First-principles data

crystal	method	remark	result
amorphous Sb15Se51S34	r2SCAN+rVV10	a learned potential made the glass	mean Born charge (S) -0.69 e; mean Born charge (Sb) 2.97 e; mean Born charge (Se) -0.35 e
a-Ti0.67Nb0.27Ta0.06O2.165	r2SCAN+rVV10	a learned potential made the glass	mean Born charge (Nb) 6.33 e; mean Born charge (O) -2.62 e; mean Born charge (Ta) 6.74 e; mean Born charge (Ti) 5.33 e
a-Zr0.36Hf0.35La0.29O1.855	r2SCAN+rVV10	a learned potential made the glass	mean Born charge (Hf) 4.88 e; mean Born charge (La) 4.22 e; mean Born charge (O) -2.56 e; mean Born charge (Zr) 5.02 e
a-Si0.5B0.25K0.25O1.5	r2SCAN+rVV10	a learned potential made the glass	mean Born charge (B) 2.08 e; mean Born charge (K) 1.17 e; mean Born charge (O) -1.57 e; mean Born charge (Si) 3.08 e
a-In0.88Al0.06Si0.06O1.53	r2SCAN+rVV10	a learned potential made the glass	mean Born charge (Al) 2.86 e; mean Born charge (In) 3.24 e; mean Born charge (O) -2.11 e; mean Born charge (Si) 3.23 e
a-Al0.73Si0.16Zr0.11O1.635	r2SCAN+rVV10	a learned potential made the glass	mean Born charge (Al) 2.81 e; mean Born charge (O) -1.87 e; mean Born charge (Si) 3.23 e; mean Born charge (Zr) 4.46 e
a-Ga0.23La0.22Te0.55O1.775	r2SCAN+rVV10	a learned potential made the glass	mean Born charge (Ga) 3.10 e; mean Born charge (La) 4.30 e; mean Born charge (O) -2.10 e; mean Born charge (Te) 3.80 e
a-Ge0.17Te0.33Se0.5	r2SCAN+rVV10	a learned potential made the glass	mean Born charge (Ge) 2.56 e; mean Born charge (Se) -1.20 e; mean Born charge (Te) 0.50 e
amorphous Al72Si22Ba6 oxide	r2SCAN+rVV10	a learned potential made the glass	mean Born charge (Al) 2.71 e; mean Born charge (Ba) 2.65 e; mean Born charge (O) -1.78 e; mean Born charge (Si) 3.14 e
a-Zr0.56Ti0.23Al0.21O1.895	r2SCAN+rVV10	a learned potential made the glass	mean Born charge (Al) 3.12 e; mean Born charge (O) -2.44 e; mean Born charge (Ti) 4.74 e; mean Born charge (Zr) 5.17 e
a-In0.05Se0.95	r2SCAN+rVV10	a learned potential made the glass	mean Born charge (In) 2.69 e; mean Born charge (Se) -0.12 e
a-Hf0.48Al0.4Zr0.12O1.8	r2SCAN+rVV10	a learned potential made the glass	mean Born charge (Al) 3.03 e; mean Born charge (Hf) 4.83 e; mean Born charge (O) -2.28 e; mean Born charge (Zr) 4.93 e
a-Hf0.4Ta0.35Ba0.25O1.925	r2SCAN+rVV10	a learned potential made the glass	mean Born charge (Ba) 2.86 e; mean Born charge (Hf) 4.84 e; mean Born charge (O) -2.35 e; mean Born charge (Ta) 5.33 e
a-Zr0.58Si0.23Ti0.19O2	r2SCAN+rVV10	a learned potential made the glass	mean Born charge (O) -2.35 e; mean Born charge (Si) 3.70 e; mean Born charge (Ti) 4.64 e; mean Born charge (Zr) 5.11 e
a-SiAlOxNy (Si:Al = 81:19, O:N = 52:48)	r2SCAN+rVV10	a learned potential made the glass	mean Born charge (Al) 2.77 e; mean Born charge (N) -2.23 e; mean Born charge (O) -1.89 e; mean Born charge (Si) 3.24 e
amorphous Zn58In23Sn19 oxide	r2SCAN+rVV10	a learned potential made the glass	mean Born charge (In) 3.25 e; mean Born charge (O) -2.10 e; mean Born charge (Sn) 3.91 e; mean Born charge (Zn) 2.16 e
a-Ge0.27As0.27Se0.2S0.26	r2SCAN+rVV10	a learned potential made the glass	mean Born charge (As) 0.39 e; mean Born charge (Ge) 2.22 e; mean Born charge (S) -1.75 e; mean Born charge (Se) -1.30 e
a-Ge0.22As0.41S0.37	r2SCAN+rVV10	a learned potential made the glass	mean Born charge (As) 0.23 e; mean Born charge (Ge) 2.38 e; mean Born charge (S) -1.66 e
amorphous Ge84Pb16 oxide	r2SCAN+rVV10	a learned potential made the glass	mean Born charge (Ge) 3.39 e; mean Born charge (O) -1.80 e; mean Born charge (Pb) 2.83 e
a-Al0.59Si0.26Zr0.15O1.705	r2SCAN+rVV10	a learned potential made the glass	mean Born charge (Al) 2.84 e; mean Born charge (O) -1.87 e; mean Born charge (Si) 3.26 e; mean Born charge (Zr) 4.59 e
amorphous Hf84Mg16 oxynitride with 49% N	r2SCAN+rVV10	a learned potential made the glass	mean Born charge (Hf) 4.79 e; mean Born charge (Mg) 2.16 e; mean Born charge (N) -3.27 e; mean Born charge (O) -2.66 e
a-Ge0.32Se0.44S0.24	r2SCAN+rVV10	a learned potential made the glass	mean Born charge (Ge) 2.40 e; mean Born charge (S) -1.35 e; mean Born charge (Se) -1.01 e
a-YHfZrOxNy (Y:Hf:Zr = 39:31:30, O:N = 71:29)	r2SCAN+rVV10	a learned potential made the glass	mean Born charge (Hf) 4.69 e; mean Born charge (N) -3.19 e; mean Born charge (O) -2.62 e; mean Born charge (Y) 3.88 e; mean Born charge (Zr) 4.84 e
a-Si0.69Al0.31O1.845	r2SCAN+rVV10	a learned potential made the glass; the cells have voids	mean Born charge (Al) 2.65 e; mean Born charge (O) -1.63 e; mean Born charge (Si) 3.17 e